Relaxed structures from a DFT study of Ti on Zr's site in ZrN (Fm-3m)

They can include metastable forms and reference structures, such as a clean host or a free molecule. Learned potentials proposed many of the starting structures, and made any amorphous part.

A periodic cell (N64TiZr63), relaxed in PBEsol:
128
Lattice="0 9.1045 9.1045 9.1045 0 9.1045 9.1045 9.1045 0" pbc="T T T"
Zr 6.841 6.841 0.001
N 9.101 9.104 2.218
N 2.273 2.277 2.274
N 4.551 4.555 2.274
Zr 6.83 4.58 2.274
Zr 4.577 6.837 2.27
N 6.829 6.833 2.273
Zr 9.079 6.851 2.256
Zr 6.843 9.084 2.259
Zr 2.275 2.283 4.55
Zr 6.829 6.829 4.547
N 9.102 6.83 4.545
N 6.827 9.106 4.545
N 11.379 9.108 4.544
N 9.105 11.382 4.544
Zr 4.526 0.029 4.555
N 4.549 2.277 4.551
Zr 6.826 2.279 4.551
Zr 0.025 4.53 4.555
Zr 4.522 4.527 4.554
N 2.273 4.552 4.551
N 6.827 4.554 4.552
N 4.55 6.831 4.552
Zr 9.126 9.129 4.555
Zr 4.579 2.272 6.829
N 6.83 2.275 6.83
Zr 9.076 2.253 6.849
N 9.102 4.548 6.827
Zr 2.272 4.582 6.825
N 4.551 4.555 6.829
Zr 6.829 4.576 6.83
Zr 11.376 4.58 6.826
N 2.272 6.833 6.829
Zr 4.573 6.836 6.834
N 6.825 6.828 6.826
Zr 9.075 6.834 6.827
N 11.377 6.829 6.828
Zr 2.254 9.081 6.845
N 4.544 9.105 6.827
Zr 6.827 9.08 6.824
N 9.102 9.106 6.825
Zr 11.378 9.077 6.825
N 13.661 9.106 6.83
Zr 4.577 11.375 6.829
N 6.825 11.381 6.828
Zr 9.072 11.378 6.829
N 11.377 11.38 6.828
N 9.102 13.665 6.83
N 9.103 2.221 9.104
Zr 6.84 2.265 9.106
Zr 11.36 2.263 9.106
N 6.825 4.547 9.104
Zr 9.126 4.515 9.102
N 11.38 4.544 9.104
Zr 13.632 4.532 9.101
N 4.544 6.829 9.104
Zr 6.823 6.822 9.106
N 9.103 6.819 9.104
Zr 11.381 6.825 9.106
N 13.659 6.832 9.104
N 2.218 9.106 9.104
Zr 4.51 9.129 9.102
N 6.815 9.107 9.104
Zr 9.13 9.132 9.102
N 11.378 9.109 9.104
Zr 13.619 9.128 9.102
N 15.98 9.107 9.104
N 4.542 11.384 9.104
Zr 6.826 11.39 9.106
N 9.105 11.382 9.104
Zr 11.38 11.388 9.106
N 13.659 11.38 9.104
Zr 9.126 13.624 9.102
Zr 13.629 13.634 9.102
N 6.828 13.663 9.104
N 11.377 13.662 9.104
Zr 11.361 15.944 9.105
N 9.103 15.985 9.104
N 9.102 4.548 11.381
Zr 6.83 4.576 11.379
Zr 11.375 4.58 11.382
Zr 4.573 6.837 11.374
N 6.825 6.828 11.382
Zr 9.076 6.834 11.38
N 11.378 6.828 11.381
N 4.545 9.105 11.381
Zr 6.827 9.08 11.385
N 9.102 9.106 11.384
Zr 11.378 9.077 11.383
N 13.661 9.105 11.377
Zr 4.577 11.375 11.379
N 6.825 11.381 11.38
Zr 9.073 11.378 11.38
N 11.377 11.38 11.38
Zr 13.684 11.375 11.379
N 15.934 11.38 11.378
Zr 18.181 11.357 11.36
N 9.102 13.665 11.378
Zr 11.376 13.687 11.382
N 13.656 13.66 11.379
N 11.376 15.938 11.378
Zr 11.359 18.185 11.363
Zr 6.829 6.829 13.657
N 9.103 6.83 13.663
Zr 11.376 6.825 13.656
N 6.826 9.106 13.663
Zr 9.126 9.13 13.66
N 11.379 9.108 13.665
Zr 13.631 9.134 13.656
N 9.105 11.384 13.665
Zr 11.38 11.387 13.654
N 13.653 11.382 13.657
Zr 15.93 11.384 13.653
Zr 9.13 13.635 13.656
Zr 13.627 13.631 13.658
N 11.378 13.657 13.657
N 15.932 13.659 13.656
Zr 11.376 15.93 13.653
N 13.654 15.935 13.656
N 11.378 11.381 15.933
N 13.656 13.659 15.933
Zr 15.933 13.685 15.934
Zr 13.682 15.941 15.938
N 15.934 15.938 15.934
Zr 15.947 18.188 15.949
N 9.1 9.104 15.991
Zr 18.183 15.955 15.953
Ti 9.173 9.174 18.202
